{"formula": "Rh(111) (clean surface)", "case": "ordered monolayer of the phosphonic acid C6H6F9O3P (R-PO(OH)2 → RPO3H* + ½ H2, R = 1H,1H,2H,2H-perfluorohexyl), 2.3 × 10¹⁴ molecules/cm², 1 per cell", "xc": "rev-vdW-DF2", "remark": "this kind of calculation missed its lab check; such changes were mostly too negative", "change in work function on coating [eV]": -0.54}
{"formula": "platinum in place of an tantalum atom in amorphous Ta75Si25", "case": "averaged over sites", "xc": "RPBE on r2SCAN geometries", "remark": "not checked against measurements; a learned potential made the glass", "substitution energy (against bulk Pt and bulk Ta) [eV]": -0.99}
{"formula": "reaction Ru(C6H6)(tmm)* → Ru(tmm)* + C6H6* on Ru(0001) precovered with 7.5 CO per nm²", "case": "1.59 nm² cell, tmm: trimethylenemethane", "xc": "harmonic transition-state theory on optB88-vdW//rev-vdW-DF2", "remark": "the same calculation in rev-vdW-DF2 missed its lab check on clean surfaces' barriers; any barrier to entering the layer is left out; DFT didn't follow the whole path; may be too fast, as any rise to the separated fragments isn't counted", "log10 of the reaction probability per collision from the gas (300 °C, if the layer doesn't block it)": 0.0}
{"formula": "a shorted capacitor of polar (Pca21) Hf0.5Zr0.5O2 (001) between Mo(110) electrodes", "case": "8 cation planes thick, ordered alloy, bcc Mo strained to fit the film, abrupt single-domain model, polarization counted from cubic fluorite, with V in place of all the outermost cations and 1/2 O added for each outermost cation at its top interface, polarized away from the top interface, planes counted from the interface that the polarization points away from", "xc": "r2SCAN+rVV10", "remark": "not checked against measurements", "out-of-plane polar cation-anion offset in cation plane 1 [Å]": 0.16, "out-of-plane polar cation-anion offset in cation plane 2 [Å]": 0.24, "out-of-plane polar cation-anion offset in cation plane 3 [Å]": 0.25, "out-of-plane polar cation-anion offset in cation plane 4 [Å]": 0.26, "out-of-plane polar cation-anion offset in cation plane 5 [Å]": 0.26, "out-of-plane polar cation-anion offset in cation plane 6 [Å]": 0.27}
{"formula": "α-cristobalite SiO2(101) with 4.9 Q3 silanols (single Si-OH) per nm²", "case": "reaction O-V(NMe2)3* + H2O → O-V(NMe2)2(OH)* + HNMe2 (co-reactant's ligand exchange; following O-H* + V(NMe2)4 → O-V(NMe2)3* + HNMe2; the grafted V is bonded to one O of the surface), cell cross-section 1.63 nm² parallel to the surface", "xc": "transition-state theory on ωB97M-V//r2SCAN+rVV10 with a CCSD(T) cluster correction", "remark": "r2SCAN+rVV10 missed its lab check on barriers; the products lie above the transition state; the reference surface isn't in its lowest form; the reference surface relaxed to a lower form", "log10 of the rate constant of crossing the barrier in s⁻¹ (from the adsorbed state, 300 °C)": 9.5, "log10 of the rate constant of crossing the barrier in s⁻¹ (from the adsorbed state, 400 °C)": 9.9}
{"formula": "diamond (carbon)", "case": "point defect Ba(C), -2 charge state, excluding phonon scattering by free carriers", "xc": "PBEsol (partly with r2SCAN force constants) + T-matrix and Boltzmann transport", "remark": "the same calculation in r2SCAN missed its lab check on dopants that give free carriers; from a small supercell, whose images affect the defect strongly", "threshold defect concentration (lowering the lattice thermal conductivity at 300 K by 10%) [cm⁻³]": 1.2e+18, "threshold defect concentration (lowering the lattice thermal conductivity at 300 K by 50%) [cm⁻³]": 1.4e+19}
{"formula": "gallium arsenide", "sg": "F-43m, #216", "case": "Zn-on-Ga substitution at the As-core perfect 60° dislocation, Burgers vector 1/2⟨110⟩, line along ⟨110⟩, glide plane (111), core structure: glide set, with a 5/7 ring and a single period, one defect per 16.0 Å of line", "xc": "DFT (r2SCAN)", "distance from Zn to its nearest atom (at the core, charge -1) [Å]": 2.46, "Löwdin charge of Zn (at the core, charge -1) [e]": 1.22, "distance of its best site from the core's centre (charge -1) [Å]": 3.8, "excess Voronoi volume of its best site in the clean core (charge -1) [%]": 10.9}
{"formula": "niobium atom replacing aluminum at the Σ3 [1-10](111) symmetric tilt grain boundary in RhAl of CsCl type", "case": "substitutional at the most compressed Al site, one solute per 0.61 nm²", "xc": "DFT (r2SCAN)", "remark": "not checked against measurements", "segregation energy from a substitutional site in bulk RhAl (negative if bound) [eV]": -0.42}
{"formula": "aluminum antimonide", "sg": "F-43m, #216", "case": "Cd_Al substitutional defect at a 90° Shockley partial with Al core, Burgers vector 1/6⟨112⟩, line along ⟨110⟩, glide plane (111), core structure: glide set, with the double-period reconstruction, one defect per 17.5 Å of line", "xc": "HSE06 on r2SCAN geometries", "remark": "not checked against measurements", "most stable charge state (at the core, Fermi level at mid-gap) [e]": -1, "most stable charge state (in the bulk, Fermi level at mid-gap) [e]": -1}
{"formula": "3C-silicon carbide", "case": "nearest-neighbor P(Si)–B(C) pair, 3C polytype, charge +1, spin 1/2, about Cs symmetry, nucleus: C with 4 Si at 1.87 to 1.89 Å, 3.15 Å from the atom with the most spin, mean of 2 alike", "xc": "hybrid DFT (HSE06)", "remark": "probably depends on the cell's size", "isotropic ¹³C hyperfine coupling a [MHz]": 1.97, "axial ¹³C hyperfine coupling b (A∥ = a + 2b) [MHz]": 2.65, "net spin on the atom (in its Voronoi cell) [electrons]": 0.021, "net s spin on the atom (in its PAW sphere) [electrons]": 0.001, "net p spin on the atom (in its PAW sphere) [electrons]": 0.013}
{"formula": "Si-terminated NiSi2(111) surface with one Si atom at 4.6 Å depth replaced by Ir", "xc": "RPBE on rescaled rev-vdW-DF2 geometries", "remark": "the same calculation in rev-vdW-DF2 missed its lab check on pure metals", "substitution energy (Ir taken from solid Ir, Si returned to solid Si) [eV]": -0.13}
{"formula": "reaction Si3H8* → SiH3SiH2* + SiH3* on Si-terminated tetragonal MoSi2(112) precovered with 5.6 I per nm²", "case": "1.24 nm² of surface per periodic cell", "xc": "r2SCAN+rVV10//rev-vdW-DF2", "remark": "the same calculation in rev-vdW-DF2 missed its lab check on clean surfaces' barriers; the surface itself rearranges; the barrier may be far too high, as the path may not begin at the reactant's lowest pose; the layer rearranges into a higher form than its reference, and a lower one may exist; the search may have missed a lower arrangement of the layer; only an estimate, as no saddle converged", "activation barrier from the adsorbed reactant [eV]": 2.71}
{"formula": "TiSi2O6 (amorphous)", "case": "one H2O molecule, at one cell's bottleneck, in a ring of 4 Ti, 5 Si and 9 O atoms, centred 1.92 Å from the nearest atom of the undisturbed glass, closest contact H to O 2.21 Å", "xc": "PBE0-D3(BJ) on r2SCAN+rVV10 geometries", "remark": "not checked against measurements; a learned potential made the glass; a lower path may be missing", "barrier to permeation (highest point of the easiest path through the glass, relative to the free gas) [eV]": 0.08, "barrier to diffusion (highest point of the easiest path through the glass, relative to the lowest site) [eV]": 1.40}
{"formula": "aqueous cleavage of the Sn-O bond of Sn(CH3)(OH)2-OSn(OH)2CH3 (a cluster model of a tin-oxo resist) by Cl⁻", "case": "explicit solvation by 3 further H2O, 1 mol dm⁻³ etchant, mechanism in which the metal first coordinates the new ligand", "xc": "ωB97M-V/SMD//B3LYP-D4", "remark": "this method missed its lab check; the change with temperature is unreliable; the metal has fewer neighbors than in many solids, so may react far more easily than its film; the metal may hold too few waters; ωB97M-V's barriers on metals are below measured ones; forms with a further bridge, which can be much lower, were left out", "Gibbs energy barrier at 80 °C (largest rise from the reactants or any minimum reached first) [kJ/mol]": 25.4, "log10 of the Eyring rate per bond in s⁻¹ (80 °C, 1 mol/L of etchant)": 9.1}
{"formula": "decomposition of surface-bound CH3N(CH3)CH2CH2NCH to surface-bound CH3N(CH3)CH2CH2N and CH on aluminum-terminated Ni2Al3(10-11)", "xc": "harmonic transition-state theory on optB88-vdW//rev-vdW-DF2", "remark": "the same calculation in rev-vdW-DF2 missed its lab check on barriers", "log10 of the forward rate constant in s⁻¹ (200 °C)": 0.6, "log10 of the forward rate constant in s⁻¹ (300 °C)": 2.8, "log10 of the forward rate constant in s⁻¹ (400 °C)": 4.4, "log10 of the backward rate constant in s⁻¹ (300 °C, per site at unit coverages)": -10.8}
{"formula": "a-In–Ga–Zn–O with cation ratio In:Ga:Zn = 10:1:1", "case": "O atom (bonded to 3 In and 1 Zn; 3.17 Å from the defect) at an O vacancy (charge +2; the missing O was bonded to 2 In and 2 Zn; nearest metals Zn at 2.2 Å, In at 2.3 Å, In at 2.5 Å, Zn at 2.5 Å and In at 3.4 Å)", "xc": "DFT (r2SCAN)", "remark": "such values missed their lab check; a learned potential made the glass", "quadrupole coupling C_Q of ¹⁷O [MHz]": -1.65, "field-gradient asymmetry η": 0.65}
{"formula": "Re6 cluster adsorbed on clean AlN(10-10)", "case": "energetically preferred 3D or upright adsorption geometry", "xc": "r2SCAN+rVV10", "shortest Re-Re distance within the cluster [Å]": 2.27, "shortest distance to a surface N atom [Å]": 1.95, "net Bader charge on the cluster [e]": -0.43, "net Hirshfeld spin moment on the cluster [μB]": 0.2, "adhesion energy against the free cluster frozen in this shape (positive if bound) [eV]": 12.12}
{"formula": "C-type yttrium oxide", "case": "nearest-neighbor Si(Y)–Ca(Y) pair, charge state 0, C1 symmetry", "xc": "DFT (r2SCAN)", "mean distance from Si to 4 O neighbours (for the defect's Si) [Å]": 1.685, "net spin moment [μB]": 0}
{"formula": "wurtzite gallium nitride", "case": "nearest-neighbor Sn(Ga)–Fe(Ga) pair, spin-polarized, total moment 5 μB at charge state +1 and 4 μB at charge state 0, not the lowest-energy structure but a metastable one at charge state 0", "xc": "DD-r2SCAN", "remark": "such values missed their lab check", "vertical emission energy if radiative (electron capture at charge +1) [eV]": 0.55, "vertical photoionization energy (electron release from charge 0) [eV]": 1.66, "vertical emission energy if radiative (hole capture at charge 0) [eV]": 2.03, "vertical photoionization energy (hole release from charge +1) [eV]": 3.14}
{"formula": "amorphous In-Ga mixed oxide with a molar In-to-Ga ratio of 1:2", "case": "Ga atom (bonded to 5 O at 1.87 to 2.09 Å), no defects, quench #4", "xc": "r2SCAN with semicore states", "remark": "such values missed their lab check; a learned potential made the glass", "quadrupole coupling C_Q of ⁷¹Ga [MHz]": 10.3}
{"formula": "bare monoclinic HfO2(001)", "case": "ordered monolayer of the phosphonic acid C11H23O3P (R-PO(OH)2 → RPO3H* + H*, R = undec-10-enyl, H* on a surface anion)", "xc": "BEEF-vdW on rev-vdW-DF2 geometries", "remark": "not checked against measurements; the surface may rebuild to a lower form; a small difference, which magnifies errors; at one density or more, includes a rearrangement of the surface; at one density or more, protons moved, so the layer isn't quite the equation's product", "reaction energy per added molecule (on going from 2.53 to 3.79 per nm², negative if favourable) [eV]": -2.7}
{"formula": "beta-Ga2O3", "sg": "C2/m", "case": "Be on Ga's site next to a vacancy of O, charge 0, spin 1/2, on the Ga site with 4 O at a mean 1.84 Å and the O site with 3 Ga at a mean 1.91 Å, about Cs symmetry, nucleus: Ga with 5 O at 1.93 to 2.07 Å, with the most spin, mean of 2 alike", "xc": "PBEsol on HSE06 geometries", "remark": "this charge is never the stable one; the isotropic part lacks core polarization", "isotropic ⁶⁹Ga hyperfine coupling a [MHz]": 1054, "axial ⁶⁹Ga hyperfine coupling b (A∥ = a + 2b) [MHz]": 24.6}
{"formula": "NO adsorbed on hydroxylated bixbyite In2O3(111), with 3.4 bridging OH per nm²", "case": "coverage 0.56 per nm², intact", "xc": "HSE06-D3//r2SCAN+rVV10", "remark": "not checked against measurements", "adsorption energy (negative if bound) [eV]": -0.27}
{"formula": "otherwise H-terminated Si(110)", "case": "band of the bend of SiH bonded to three Si (8 modes per cell) at the reacting site after the step BCl3(g) → BCl2* + Cl* (at two bonded surface atoms (bare Si and bare Si)), cell covering 1.3 square nanometres", "xc": "rev-vdW-DF2", "remark": "not checked against measurements; the product may have lower forms", "infrared intensity (per cell, field normal to the surface) [km/mol]": 4.7}
{"formula": "amorphous In-Zn mixed oxide with a molar In-to-Zn ratio of 1:1", "case": "12 O atoms (those within 4 Å of the defect) at an O vacancy (charge +2; the missing O was bonded to 2 In and 2 Zn; nearest metals Zn at 2.1 Å, Zn at 2.2 Å, In at 2.3 Å, In at 2.8 Å and In at 3.3 Å)", "xc": "DFT (r2SCAN)", "remark": "not checked against measurements; a learned potential made the glass; without the cell's charged background, about 0.2 eV higher per unit of positive charge", "mean initial-state O 1s binding-energy shift (relative to the same atoms without the defect) [eV]": 0.36}
{"formula": "the first transition state in the aqueous cleavage of the Si-Ge bond of Si(GeH3)3-GeH3 (a cluster model of SiGe) by F⁻ with NH4⁺", "case": "3 further explicit waters, etchant at 1 mol/L, its parts already together, associative path; at this point: Si-F forms", "xc": "B3LYP-D4/C-PCM", "Si-Ge distance (bond to the leaving group) [Å]": 2.388, "magnitude of the imaginary frequency [cm-1]": 102, "Si-F distance (forming bond) [Å]": 2.201, "angle between the forming bond and the bond to the leaving group [degrees]": 85}
{"formula": "a-In–Ga–Zn–O with cation ratio In:Ga:Zn = 2:1:3", "case": "H on metal at an O vacancy holding two H (charge 0)", "xc": "LAK on r2SCAN geometries", "remark": "such values missed their lab check, which had only other elements; a learned potential made the glass", "size of the quadrupole coupling C_Q of ²H (mean over 14 sites) [MHz]": 0.061, "size of the quadrupole coupling C_Q of ²H (lowest of 14 sites) [MHz]": 0.034, "size of the quadrupole coupling C_Q of ²H (highest of 14 sites) [MHz]": 0.092, "scatter (1σ) of the size of the quadrupole coupling C_Q of ²H (over 14 sites) [MHz]": 0.016, "size of the quadrupole coupling C_Q of ²H (mean over the 4 sites where it's bonded to 2 In) [MHz]": 0.049, "size of the quadrupole coupling C_Q of ²H (mean over the 3 sites where it's bonded to 1 In and 1 Zn) [MHz]": 0.056}
{"formula": "amorphous In-Ga oxide (In:Ga = 1:5)", "case": "In atom (with a share of the trapped electrons; neighbours O at 2.14, 2.16, 2.29 and 2.41 Å; nearest metal Ga at 2.66 Å; 1.81 Å from the defect) at an O vacancy (charge 0; the missing O was bonded to 1 In and 2 Ga; nearest metals In at 1.8 Å, Ga at 1.8 Å, Ga at 3.0 Å, Ga at 3.1 Å and Ga at 3.5 Å)", "xc": "LAK ΔSCF on r2SCAN geometries", "remark": "not checked against measurements; a learned potential made the glass", "core-level In 3d binding-energy shift (relative to its element's mean in the defect-free film) [eV]": -0.16}
{"formula": "polar o-Hf0.5Zr0.5O2 with 12.5% of the cations replaced by Y and 3.12% of the O sites left vacant as compensation", "case": "(001) film with ε_xx = ε_yy = +2% in the film plane, one Hf14Zr14Y4O62 SQS supercell, all polar units switched together via the tetragonal phase", "xc": "HSE06 on r2SCAN+rVV10 geometries", "remark": "not checked against measurements; the tetragonal structure is distorted; the reversed state isn't stable", "barrier to reach the tetragonal phase [meV per formula unit]": 22.0}
{"formula": "monoclinic zirconia", "case": "point defect Os(Zr), charge +2, spin 1, about C1 symmetry, nucleus: O with 1 Os at 1.88 Å and 2 Zr at 2.24 to 2.29 Å, 1.88 Å from the atom with the most spin", "xc": "hybrid DFT (HSE06)", "principal ¹⁷O hyperfine value (smallest in size) [MHz]": -3.77, "principal ¹⁷O hyperfine value (middle in size) [MHz]": 4.95, "principal ¹⁷O hyperfine value (largest in size) [MHz]": -25.7, "core-polarization part of the isotropic ¹⁷O hyperfine coupling [MHz]": 9.21}
{"formula": "dissociation of adsorbed CH3NCCH to adsorbed CH3N and CHC on Sc/Si-terminated ScSi(010) (c < a < b setting)", "xc": "optB88-vdW//rev-vdW-DF2", "remark": "not checked against measurements", "reaction energy (each species adsorbed separately) [eV]": 0.81}
{"formula": "Si–Si bond cleavage in the silicon cluster model SiH3-SiH3 by OH⁻ in aqueous solution", "case": "associative attack at 1 molar etchant, with 4 more water molecules included explicitly", "xc": "r2SCAN-D4/SMD//B3LYP-D4", "remark": "this method missed its lab check", "Gibbs energy of the reactant complex relative to the separated reactants (25 °C) [kJ/mol]": 28.9, "Gibbs energy of the first transition state relative to the separated reactants (Si-O forms, 25 °C) [kJ/mol]": 44.3, "Gibbs energy of the first intermediate relative to the separated reactants (adduct, 25 °C) [kJ/mol]": 36.1, "Gibbs energy of the second transition state relative to the separated reactants (Si-Si breaks, 25 °C) [kJ/mol]": 50.4, "Gibbs energy of the second intermediate relative to the separated reactants (with the bond broken and a new group on the center, 25 °C) [kJ/mol]": 30.0, "Gibbs energy of the third transition state relative to the separated reactants (H transfer, 25 °C) [kJ/mol]": 23.4}